Formula, System, Theory, Remark, Result
GaAs (gallium arsenide), "gallium–arsenic divacancy, charge -1, spin 1/2, about Cs symmetry, nucleus: Ga with 3 As at 2.40 to 2.41 Å, 4.24 Å from the atom with the most spin, mean of 2 alike", DFT-HSE06, this charge is never the stable one; the isotropic part lacks core polarization, ⁶⁹Ga principal hyperfine coupling constant (smallest in magnitude) 7.51 MHz; intermediate-magnitude principal value of the ⁶⁹Ga hyperfine tensor 7.86 MHz; ⁶⁹Ga A-tensor eigenvalue of largest magnitude 46.6 MHz
[Bi(C2H3O2)(H2O)6]²⁺ dissolved in water, "dodecahedral, singlet, ligand bound by 2 carboxyl O; ligand, in any protonation state: acetate", B3LYP-D4/C-PCM with no outer waters, -, bond distance from bismuth to the nearest carboxyl oxygen of the ligand 2.410 Å; maximum Bi–O(carboxyl) bond distance 2.479 Å; min. Bi–water bond length 2.485 Å; maximum Bi–O(water) bond length 2.638 Å
"monoclinic Hf0.5Zr0.5O2, space group P21/c, with Ge substituted on 3.12% of the cation sublattice", "stress-free, Zr16Hf15GeO64 SQS supercell, one configuration", HSE06 on r2SCAN+rVV10 geometries, not checked against measurements, relative energy with respect to the ferroelectric Pca2_1 phase -63.0 meV per formula unit
amorphous In-Ga-Zn oxide (In:Ga:Zn = 3:1:1), "O atom (of a hydroxyl; neighbours In at 2.25 Å (which has 6 O), In at 2.37 Å (6 O); H at 0.968 Å; 0.97 Å from the defect) at interstitial H (charge -1; as a hydroxyl; nearest metals In at 2.7 Å, In at 2.7 Å, In at 3.0 Å, In at 3.3 Å and In at 3.5 Å)", HSE06 ΔSCF on r2SCAN geometries, "a learned potential made the glass; it may ionize in a larger cell; metals trap two of the electrons, and in HSE06 such forms are almost never as stable as charge +1; without the cell's charged background, about 0.2 eV higher per unit of positive charge", O 1s core-level shift (CLS) from the mean O binding energy in the pristine film 0.79 eV
Si, "substitutional W atom, net magnetization 2 μB (q = 0), 1 μB (q = -1)", DFT-r2SCAN, one charge would lose its carrier to a band; such values missed their lab check, "relaxation energy in charge state 0, from the equilibrium geometry of charge state -1 0.04 eV; Huang–Rhys factor S for relaxation in charge state 0 from the geometry of charge state -1 1.2; effective vibrational energy ħΩ of the charge 0 state along the 0/-1 configuration coordinate 34 meV; relaxation energy in charge state -1, from the equilibrium geometry of charge state 0 0.04 eV; Huang–Rhys factor S for relaxation in charge state -1 from the geometry of charge state 0 1.2; effective vibrational energy ħΩ of the charge -1 state along the 0/-1 configuration coordinate 34 meV"
O-vacancy defect near the interface between SiO2 and GaN(1-100), "distance to interface 2 = 1.4 Å, in a-SiO2, Si coordination number 2", DFT-HSE06, one site in one model; a metastable level; this method missed its lab check, "Fermi level position above the GaN VBM where the stable charge state changes between +2 and +1 2.02 eV; thermodynamic transition level (+2/+1), energy below the conduction band edge of GaN 1.19 eV; Et − Ev (+2/+1), a-SiO2 3.25 eV; Ec − E(+2/+1), amorphous SiO2 4.22 eV; Fermi level position above the GaN VBM where the stable charge state changes between +1 and 0 1.17 eV; thermodynamic transition level (+1/0), energy below the conduction band edge of GaN 2.04 eV"
gas-phase dissociative ionization e⁻ + MoCp(CO)2(NO) → MoCp(CO)(NO) + CO⁺ + 2 e⁻, -, PBE0-D3(BJ)//ωB97X-D3(BJ), not checked against measurements, thermochemical threshold Eth(0 K) 16.32 eV
aqueous-phase reaction of H2F3⁻ with Si(SiH3)F2-SiH3 (Si cluster model) that breaks the Si-Si bond, "1 M etchant, 3 more waters treated explicitly, associative channel", r2SCAN-D4/SMD//B3LYP-D4, "this method missed its lab check; rough, as its top isn't a saddle", "activation free energy at 25 °C (largest rise from the reactants or any earlier minimum) 66.2 kJ/mol; log10 k (Eyring, per bond, k in s⁻¹, 25 °C, 1 M etchant) 1.2"